Calculated properties

Formula & Symmetry & Case & Theory & Remark & Surface formation energy [J/m^2] \\
\hline
rhombohedral CoGaAl2O6(10-14) surface & R3, rhombohedral & nonmagnetic calculation & r²SCAN & may be polar & 2.19 \\
hexagonal tantalum hemicarbide(20-21) surface & P6_3mc, hexagonal & - & r²SCAN & - & 3.12 \\
monoclinic HfMo7(0 2 1) surface & C2/m, monoclinic & - & r²SCAN & - & 3.01 \\
monoclinic OsPd11Au4Sn16(2 0 1) surface & C2/m, monoclinic & - & r²SCAN & - & 0.92 \\
orthorhombic MnAl2O5(1 1 0) surface & Cmcm, orthorhombic & - & r²SCAN & - & 1.14 \\
cubic PtSi2(1 1 0) surface & Fm-3m, cubic & - & r²SCAN & - & 0.95 \\
orthorhombic SrHfZrOs3PtAl2(0 0 1) surface & Pmmn, orthorhombic & - & GGA-PBEsol & - & 0.41 \\
rhombohedral NaZnSnPS(11-20) surface & R3m, rhombohedral & - & r2SCAN+rVV10 & - & 0.73 \\
orthorhombic HfZrTiSi4SbSe(0 0 1) surface & Amm2, orthorhombic & - & r²SCAN & - & 0.17 \\
TiB & Pnma & (112) surface & r²SCAN & - & 3.31 \\
triclinic SrCaYTaO6(1 1 2) surface & P-1, triclinic & - & r²SCAN & - & 1.28 \\
cubic ZrRuPo(1 1 1) surface & F-43m, cubic & - & r²SCAN & may be polar & 1.43 \\